AuCuIn2Te4 (I-4, #82) by BEEF-vdW → shear modulus (Hill average) 15.13 GPa, Young's modulus (Hill average) 40.07 GPa, elastic constant C11 50.22 GPa, elastic constant C12 31.89 GPa, elastic constant C13 31.84 GPa, elastic constant C33 50.37 GPa
MgNbCu4 (F-43m, #216) by SevenNet-l3i5 (machine-learned potential) → shear modulus (Hill average) 49.36 GPa, Young's modulus (Hill average) 131.1 GPa, elastic constant C11 176.4 GPa, elastic constant C12 102.8 GPa, elastic constant C44 60.13 GPa, Poisson's ratio (Hill average) 0.328
rock-salt tin(II) selenide by LDA → shear modulus (Hill average) 32.79 GPa, Young's modulus (Hill average) 83.93 GPa, elastic constant C11 159.8 GPa, elastic constant C12 15.46 GPa, elastic constant C44 18.10 GPa, Poisson's ratio (Hill average) 0.280 [measured: SnSe (Pnma): shear modulus = 9.7 GPa (ultrasonic pulse echo), Poisson's ratio = 0.37 (ultrasonic pulse echo); SnSe (α, Pnma): Young's modulus = 39 GPa]
ordered AlI0.5Br0.5 (C2/m, #12) by PET-OMat-S+D3(BJ) (machine-learned potential) → shear modulus (Hill average) 6.91 GPa, Young's modulus (Hill average) 17.82 GPa, Poisson's ratio (Hill average) 0.290
YAgNi (Imma, #74) by MACE-MPA-0 (machine-learned potential) → shear modulus (Hill average) 30.40 GPa, Young's modulus (Hill average) 81.53 GPa, Poisson's ratio (Hill average) 0.341, longitudinal speed of sound in a polycrystal 4.066 km/s, transverse speed of sound in a polycrystal 1.997 km/s, elastic Debye temperature 252.2 K
GaAlB2N4 (Pm, #6) by SevenNet-0 (machine-learned potential) → shear modulus (Hill average) 138.1 GPa, Young's modulus (Hill average) 351.4 GPa, Poisson's ratio (Hill average) 0.272, Vickers hardness (empirical estimate) 20.86 GPa, longitudinal speed of sound in a polycrystal 10.11 km/s, transverse speed of sound in a polycrystal 5.658 km/s
Nb6V4CrFe (C2/m) by PET-OMat-S (machine-learned potential) → shear modulus (Hill average) 22.06 GPa, Young's modulus (Hill average) 63.53 GPa, highest zone-centre vibration of the computed cell 256.9 cm⁻¹, energy of mixing from Nb3V2Cr and Nb3V2Fe in the Cmmm structure -2.451 meV/atom, Poisson's ratio (Hill average) 0.440, longitudinal speed of sound in a polycrystal 5.148 km/s
Ta2GeSi3 (Amm2) by PET-MAD-S 1.6 (machine-learned potential) → shear modulus (Hill average) 132.0 GPa, Young's modulus (Hill average) 307.4 GPa, Poisson's ratio (Hill average) 0.165, longitudinal speed of sound in a polycrystal 5.803 km/s, transverse speed of sound in a polycrystal 3.676 km/s, elastic Debye temperature 491.4 K
ZnInGaTe4 (I-4) by PET-OMAD-S (machine-learned potential) → shear modulus (Hill average) 19.35 GPa, Young's modulus (Hill average) 49.14 GPa, elastic constant C11 54.37 GPa, elastic constant C12 31.51 GPa, elastic constant C13 25.49 GPa, elastic constant C33 48.25 GPa
Na2LaBiTe4 (P2/m, #10) by PBEsol → shear modulus (Hill average) 15.87 GPa, Young's modulus (Hill average) 40.26 GPa, Poisson's ratio (Hill average) 0.269, longitudinal speed of sound in a polycrystal 2.961 km/s, transverse speed of sound in a polycrystal 1.666 km/s
MnSn4 (Im-3m) by MACE-MPA-0 (machine-learned potential) → shear modulus (Hill average) 27.96 GPa, Young's modulus (Hill average) 69.22 GPa, elastic constant C11 88.28 GPa, elastic constant C12 21.86 GPa, elastic constant C44 24.92 GPa, Poisson's ratio (Hill average) 0.238
KLiTlSb (R3m) by AM05 → shear modulus (Hill average) 8.49 GPa, Young's modulus (Hill average) 21.66 GPa, elastic constant C11 37.34 GPa, elastic constant C12 12.78 GPa, elastic constant C13 9.55 GPa
HfTi2Si6 (C222, #21) by PET-OMat-S (machine-learned potential) → shear modulus (Hill average) 87.19 GPa, Young's modulus (Hill average) 215.1 GPa, Poisson's ratio (Hill average) 0.234, longitudinal speed of sound in a polycrystal 6.768 km/s, transverse speed of sound in a polycrystal 3.990 km/s, elastic Debye temperature 534.8 K
HfRuI6 (P-31m) by rVV10 → shear modulus (Hill average) 9.78 GPa, Young's modulus (Hill average) 24.65 GPa, elastic constant C11 28.33 GPa, elastic constant C12 7.89 GPa, elastic constant C13 10.21 GPa
Sr2AgCuS4 (C2/m, #12) by PBEsol → shear modulus (Hill average) 16.27 GPa, Young's modulus (Hill average) 44.14 GPa, Poisson's ratio (Hill average) 0.356, longitudinal speed of sound in a polycrystal 4.138 km/s, transverse speed of sound in a polycrystal 1.955 km/s, elastic Debye temperature 229.8 K
Ba2SrMoO6 (Fm-3m, #225) by PBEsol (remark: doubtful: two programs disagree under PBEsol) → shear modulus (Hill average) 30.23 GPa, Young's modulus (Hill average) 83.39 GPa, Poisson's ratio (Hill average) 0.379